formula & symmetry & system & functional & remark & result \\
\hline
titanium monosilicide & Cmmm, #65 & - & DFT-PBE & - & density of states within about 0.4 eV of the Fermi level 0.587 states/eV per atom \\
YTaMo3W & R3m & - & DFT-PBE & - & density of states within about 0.4 eV of the Fermi level 0.592 states/eV per atom; energy of mixing from YTaW4 and YTaMo4 in the F-43m structure 2.728 meV/atom \\
Al4PBi2Sb & P3m1 & - & PBE+D3(BJ) & - & density of states within about 0.4 eV of the Fermi level 0.059 states/eV per atom \\
TaPtS$_{4}$ & - & free-standing 2D crystal & WC & doubtful & density of states within about 0.4 eV of the Fermi level 0.454 states/eV per atom \\
Si9C & R3m & N substituting for C, 1 in 4 & DFT-PBE & doubtful & density of states within about 0.4 eV of the Fermi level 0.107 states/eV per atom \\
tetragonal MoNb$_3$CN$_2$ & I4mm & - & DFT (LDA) & - & density of states within about 0.4 eV of the Fermi level 0.534 states/eV per atom \\
RuPtAl$_{2}$ & Fm$\bar{3}$m, #225 & - & rev-vdW-DF2 & - & density of states within about 0.4 eV of the Fermi level 0.362 states/eV per atom \\
PtNi$_{3}$Si$_{8}$ & P4/mmm, #123 & Fe incorporated on the Ni sublattice (site 1 of 2), 1/6 substitution & BLYP & - & density of states within about 0.4 eV of the Fermi level 0.249 states/eV per atom \\